* cadmium monosulfide (CdS) in R3m: PBEsol (remark: doubtful) static ε$_{r}$ 10 [measured: CdS (P63mc): static permittivity 9.53 (compressional-mode transducer orientation)]
* Al1 As1 Ga3 N3 in Cm: PBEsol formation energy -0.4 eV atom⁻¹
* Hf1 W3 in P4/mmm: HSE06 theoretical E$_{gap}$ 0.0 eV
* Fe7NiN2 in I4/mmm: PBEsol density of states N(E) averaged over approximately E$_{F}$ ± 0.2 eV 0.920 states/eV per atom, Hill shear modulus 76.92 GPa, isotropic Young's modulus in the Voigt–Reuss–Hill (VRH) scheme 201.7 GPa, elastic constant C$_{11}$ 274.7 GPa, elastic constant C$_{12}$ 145.7 GPa, elastic constant C$_{13}$ 105.0 GPa
* ZnV2O6 in C2, +3.6% shear strain between [010] and [001]: BLYP energy relative to the unstrained structure 1.815 meV atom⁻¹, shear stress component 1.099 GPa
* K2La2SSe3 in P3m1: OFR2 theoretical E$_{gap}$ 2.4 eV
* Sc3Pt2Sn3 in P-62m: PBEsol average volume per atom 20 A^3/atom
* Co2 Fe3 Ni1 in C2/m: PBEsol formation energy 0.0 eV atom⁻¹
* Be3 Cd1 Mg2 Se6 in C2: PET-MAD-S 1.6 (machine-learned potential) polycrystalline shear wave velocity 2.606 km s⁻¹, Θ$_{D}$ (elastic) 310.0 K
* Ge2 Lu1 Ru4 Si2 Y1 in Amm2: AM05 density of states N(E) averaged over approximately E$_{F}$ ± 0.4 eV 0.526 states/eV per atom, mixing enthalpy with respect to I4mm YRu$_{2}$GeSi and I4mm LuRu$_{2}$GeSi 0.853 meV atom⁻¹
* Mg5Se3Te2 in Imm2: HSE06 theoretical E$_{gap}$ 2.7 eV
* Bi2 Hf1 Mg1 O6 in R3: HSE06 lattice parameter a 5.735 angstrom, lattice parameter c 14.45 angstrom, ρ$_{calc}$ 8.675 g/cm³, mean NN distance 2.078 angstrom, minimum first-shell distance around O 2.021 angstrom, largest O–ligand distance in the first coordination shell 2.626 angstrom